{"formula": "YHfGe4", "sg": "Amm2", "xc": "r2SCAN meta-GGA", "energy of formation [eV/atom]": -0.58}
{"formula": "rhombohedral Na3Ce3InS8", "sg": "R-3m, No. 166", "xc": "r2SCAN+rVV10", "energy of formation [eV/atom]": -1.77}
{"formula": "Zn7Al6", "sg": "R-3m", "xc": "r2SCAN meta-GGA", "energy of formation [eV/atom]": 0.09}
{"formula": "tetragonal Ca2Rh5AgSi2", "sg": "P4/mbm, No. 127", "xc": "r2SCAN meta-GGA", "energy of formation [eV/atom]": -0.67}
{"formula": "monoclinic BiFe2I8", "sg": "Cm, No. 8", "xc": "r2SCAN+U+rVV10", "energy of formation [eV/atom]": -0.34}
{"formula": "orthorhombic BaIn4Se7", "sg": "Pmn2_1, No. 31", "xc": "r2SCAN+rVV10", "energy of formation [eV/atom]": -0.98}
{"formula": "STAS (Sr3Al3TaSi2O14)", "xc": "r2SCAN meta-GGA", "energy of formation [eV/atom]": -3.32}
{"formula": "monoclinic Ba8NiAu2Zn", "sg": "P2/m, No. 10", "xc": "r2SCAN meta-GGA", "energy of formation [eV/atom]": -0.27}